With MACE-MPA-0+D3(BJ) (machine-learned potential), we obtain for Sc2YInO6 (R3) a B0 of 160 GPa.
Calculations on the (010) surface of NaHfGa8 (C2/m) (4.5 Å film) with GGA-PBE yield an E_vac − EF of 3.84 eV.
With r²SCAN, we obtain for Sb substituting for Ge (site 2 of 5) in SiGe5N8 (Pm) (20% Sb) a cell spin magnetic moment of 1 μB and a largest on-site spin moment of 0.328 μB.
With r²SCAN, we obtain for arsenic substituting for sulfur in WMo₃STe₇ (Pm, No. 6) (1-in-4 replacement) a mean density of states in a window of roughly ±0.4 eV centred on EF of 0.287 states/eV per atom.
With RPBE, we obtain for Fe substituting for Si in SiGe (P-6m2) (1 in 18) (remark: doubtful: it includes the strain energy of another functional's geometry) a substitution energy of 1.97 eV.
Calculations on the (001) surface of ZrPt (Cmcm) (10.7 Å film) with CHGNet 0.3.0 (machine-learned potential) yield a surface formation energy of 1.05 J/m².
Calculations on a neutral vacant tellurium site in a sheet of GeCrTe₃ (30-atom supercell) with HSE (remark: doubtful) yield a computed largest energy gap near the Fermi level of 0.389 eV and a computed energy gap between occupied and unoccupied states of 0.389 eV.
Calculations on a (0001) slab of Co₃Si (P6₃/mmc, No. 194) (7.8 Å thick layer) with optB88-vdW yield a mean density of states in a window of roughly ±0.2 eV centred on EF of 1.556 states/eV per atom.
With GGA-PBE, we obtain for a (010) slab of ZrTi₅N₆ (C2/m, No. 12) (9.2 Å thick layer) a surface formation energy of 2.62 J/m².
With LDA, we obtain for ZrTaIr₂Si₂ (Pmn2₁, No. 31) (remark: doubtful: it includes the strain energy of another functional's geometry) a formation energy per atom of -1.02 eV atom⁻¹.
Calculations on InTe (C2/m) with PBE+D3(BJ) (remark: doubtful: it includes the strain energy of another functional's geometry) yield a formation energy per atom of -0.27 eV atom⁻¹. Experimentally, InTe (I4/mcm) has a formation enthalpy of -17.2 kcal/mol (298 K).
Calculations on a neutral C vacancy in La2C3 (I-43d) (40-atom cell, La-rich) with r2SCAN+D3(BJ) yield a ΔEf of 0.40 eV.